Q: What does r2SCAN give for Ca2Ni [Cmcm, No. 63]?
A: The average Ca Bader charge is 0.71 e and the average Ni Bader charge is -1.42 e.

Task: estimate the r2SCAN result for Cu2InMg2 [P4/mbm, No. 127].
Answer: average Mg Bader charge 1.56 e, average Cu Bader charge -1.27 e and average In Bader charge -0.58 e

Task: estimate the r2SCAN result for La2Pd6Al [R-3m].
Answer: average La Bader charge 1.59 e, average Pd Bader charge -0.83 e and average Al Bader charge 1.79 e

Task: estimate the r2SCAN result for F3H2K [C2/c, No. 15].
Answer: average K Bader charge 0.91 e, average H Bader charge 0.74 e and average F Bader charge -0.80 e

Q: What does r²SCAN+U+rVV10 give for CsI8Pb2V [P-1, No. 2]?
A: The average Cs Bader charge is 0.84 e, the average Pb Bader charge is 1.02 e, the average V Bader charge is 1.44 e and the average I Bader charge is -0.54 e.

Task: estimate the r2SCAN result for Mg5Pt6Ti [Immm, No. 71].
Answer: average Mg Bader charge 1.62 e, average Ti Bader charge 1.64 e and average Pt Bader charge -1.62 e

Q: What does r²SCAN+rVV10 give for Br6CaMgRb2 [Fm-3m, No. 225]?
A: The average Rb Bader charge is 0.88 e, the average Ca Bader charge is 1.55 e, the average Mg Bader charge is 1.72 e and the average Br Bader charge is -0.84 e.

Q: What does r2SCAN give for iron mononitride [F-43m, No. 216]?
A: The average Fe Bader charge is 1.43 e and the average N Bader charge is -1.43 e.

Task: estimate the r2SCAN result for Al3CoPd2 [P4/mmm, No. 123].
Answer: average Co Bader charge -1.90 e, average Pd Bader charge -1.79 e and average Al Bader charge 1.83 e

Task: estimate the r²SCAN+rVV10 result for NH4B6PO10(OH)4·H2O [P-1, No. 2].
Answer: average N Bader charge -1.18 e, average H Bader charge 0.59 e, average B Bader charge 2.44 e, average P Bader charge 3.92 e and average O Bader charge -1.55 e

Q: What does r2SCAN give for Pd3Se [Immm, No. 71]?
A: The average Pd Bader charge is 0.02 e and the average Se Bader charge is -0.07 e.

Q: What does r2SCAN give for In3Ti7 [C2/m, No. 12]?
A: The average Ti Bader charge is 0.57 e and the average In Bader charge is -1.33 e.

Q: What does r2SCAN give for AuRu2Zr3 [P4/mmm, No. 123]?
A: The average Zr Bader charge is 1.55 e, the average Ru Bader charge is -1.61 e and the average Au Bader charge is -1.42 e.

Task: estimate the r2SCAN result for As2LaPd2Sr [P-3m1, No. 164].
Answer: average Sr Bader charge 1.44 e, average La Bader charge 1.68 e, average Pd Bader charge -0.63 e and average As Bader charge -0.93 e

Task: estimate the r2SCAN result for CV3 [Cmcm, No. 63].
Answer: average V Bader charge 0.61 e and average C Bader charge -1.82 e

Q: What does r2SCAN give for Al6PdRhSr2 [R-3m, No. 166]?
A: The average Sr Bader charge is 1.35 e, the average Rh Bader charge is -4.52 e, the average Pd Bader charge is -3.67 e and the average Al Bader charge is 0.92 e.

Task: estimate the r2SCAN result for Ag3LaNi2 [P6/mmm, No. 191].
Answer: average La Bader charge 1.52 e, average Ni Bader charge -0.25 e and average Ag Bader charge -0.34 e

Task: estimate the r2SCAN result for Ga2Pt7Sn [I4/mmm, No. 139].
Answer: average Pt Bader charge -0.44 e, average Ga Bader charge 0.91 e and average Sn Bader charge 1.27 e

Task: estimate the r2SCAN result for Eu2F8K [C2/m, No. 12].
Answer: average K Bader charge 0.92 e, average Eu Bader charge 2.44 e and average F Bader charge -0.73 e

Q: What does r2SCAN give for Cu3Ni [Pnma, No. 62]?
A: The average Ni Bader charge is -0.08 e and the average Cu Bader charge is 0.03 e.

Task: estimate the r2SCAN result for BaCaPtSi3 [Fmmm, No. 69].
Answer: average Ba Bader charge 1.23 e, average Ca Bader charge 1.47 e, average Pt Bader charge -1.86 e and average Si Bader charge -0.28 e

Task: estimate the r2SCAN result for Cu2LaZn10 [Fmmm, No. 69].
Answer: average La Bader charge 1.37 e, average Cu Bader charge -0.27 e and average Zn Bader charge -0.08 e

Task: estimate the r²SCAN+rVV10 result for LaNa3Te6U2 [C2/m, No. 12].
Answer: average Na Bader charge 0.86 e, average La Bader charge 1.73 e, average U Bader charge 1.72 e and average Te Bader charge -1.29 e

Q: What does r2SCAN give for Ag6Al9La2 [P6/mmm, No. 191]?
A: The average La Bader charge is 1.46 e, the average Ag Bader charge is -1.25 e and the average Al Bader charge is 0.51 e.

Task: estimate the r2SCAN result for Al2Ni4Y3 [C2/m, No. 12].
Answer: average Y Bader charge 1.57 e, average Ni Bader charge -1.70 e and average Al Bader charge 1.04 e

Task: estimate the r2SCAN result for Zr4GaPN2 [P-6m2].
Answer: average Zr Bader charge 1.67 e, average Ga Bader charge -1.16 e, average P Bader charge -1.61 e and average N Bader charge -1.97 e

Task: estimate the r2SCAN result for Ba2SrCaAg [P4/mmm].
Answer: average Ba Bader charge 0.87 e, average Sr Bader charge -0.31 e, average Ca Bader charge 0.63 e and average Ag Bader charge -2.06 e

Q: What does r2SCAN give for La2RhZn2 [C2/m, No. 12]?
A: The average La Bader charge is 1.29 e, the average Rh Bader charge is -1.34 e and the average Zn Bader charge is -0.62 e.

Q: What does r²SCAN+U give for TlPbNpCl6 [P-31c]?
A: The average Tl Bader charge is 0.80 e, the average Pb Bader charge is 1.35 e, the average Np Bader charge is 2.11 e and the average Cl Bader charge is -0.71 e.

Q: What does r²SCAN+rVV10 give for nickel hexathiohypodiphosphate [C2/m, No. 12]?
A: The average Ni Bader charge is 0.85 e, the average P Bader charge is 1.20 e and the average S Bader charge is -0.68 e.

Q: What does r²SCAN+U give for K2MgNp3O12 [P-1]?
A: The average K Bader charge is 0.92 e, the average Mg Bader charge is 1.78 e, the average Np Bader charge is 2.94 e and the average O Bader charge is -1.04 e.

Q: What does r2SCAN give for Ag5Al6Y3 [Immm, No. 71]?
A: The average Y Bader charge is 1.66 e, the average Ag Bader charge is -1.70 e and the average Al Bader charge is 0.58 e.